{"compound": "S5Sb4", "space_group": "No. 4", "system": "at 1 GPa", "method": "rVV10", "volume [Å³/atom]": 27.6}
{"compound": "PtRh2Ru3", "space_group": "No. 156", "method": "MS2", "volume [Å³/atom]": 13.8}
{"compound": "H", "space_group": "No. 139", "method": "MACE-MPA-0+D3(BJ) (machine-learned potential)", "volume [Å³/atom]": 10.2}
{"compound": "NbW2", "space_group": "No. 63", "system": "-2.4% biaxial strain in the (100) plane", "method": "DFT (PBEsol)", "volume [Å³/atom]": 15.8}